First-principles data

BaTiO3 (barium metatitanate) (C222_1, no. 20) by HSE06 => calculated direct gap E_g^dir 3.65 eV [experiment: BaTiO3 (tetragonal, P4mm): smallest direct gap 3.13 eV (single crystal, 298 K, from k^2 extrapolation, optical absorption edge)]